DFT results

Calculations on the (01-15) surface of Ta3C2H [R3m] with r2SCAN meta-GGA yield a surface energy of 1.67 J/m². With r²SCAN+rVV10, we obtain for the (10-11) surface plane of PoTe [P3_221, trigonal] a surface energy of 0.37 J/m².